[r2SCAN] ZnTa4S8 (F-43m, no. 216): mean Bader charge (Zn) = 0.97 e, mean Bader charge (Ta) = 1.82 e, mean Bader charge (S) = -1.03 e
[r2SCAN] La2Ni4Sb3As (P-4m2): reflectance (450 nm) = 41 %, reflectance (550 nm) = 49 %, reflectance (633 nm) = 49 %, reflectance (650 nm) = 49 %
[r2SCAN] Pb3P6O6N8 (P-3): electron density of states mass = 0.68 m_e, effective density of conduction states at 300 K = 1.4e+19 per cm³, distance to the next conduction band = 1.20 eV, hole mass = 1.4 m_e, hole density of states mass = 2.7 m_e, effective density of valence states at 300 K = 1.1e+20 per cm³
[r2SCAN] Sm5Ir2O12 (C2/m, no. 12): hole mass (along b) = 2.8 m_e, hole mass (at 14° from c) = 6.5 m_e, hole mass (at 14° from the normal to the bc plane) = 9.8 m_e
[r2SCAN] Sc2InSe (R-3m, no. 166): energy of formation = -1.1 eV/atom
[r2SCAN] Sc2MgPd4Zn (R-3m, no. 166): field gradient Vzz (Sc) = 0.18 ×10²¹ V/m², field gradient's asymmetry (Sc) = 0.00, quadrupole coupling size (Sc) = 0.971 MHz, highest NQR line (Sc) = 0.208 MHz, field gradient Vzz (Mg) = 0.04 ×10²¹ V/m², field gradient Vzz (Zn) = -0.38 ×10²¹ V/m²
[r2SCAN] Fr2KRhF6 (Fm-3m, no. 225): electron density of states mass = 7.2 m_e, effective density of conduction states at 300 K = 4.9e+20 per cm³, distance to the next conduction band = 0.05 eV, distance to the next valence band = 0.00 eV
[r2SCAN] ordered Mg0.8Cd0.2S (P3m1, no. 156): bulk modulus = 60 GPa
[r2SCAN] FrMgInF6 (Imma): r2SCAN gap without the coupling = 5.44 eV
[r2SCAN+rVV10] K2NaInBi2 (Ibam, no. 72): bulk modulus = 19 GPa
[r2SCAN] NiSbAs (Pmn21, no. 31): interband ε2 (3 eV) = 19, interband ε2 (5 eV) = 7.8
[r2SCAN+rVV10] KNa3Ag2Sb2 (Pm, no. 6): distance to the next valence band = 0.13 eV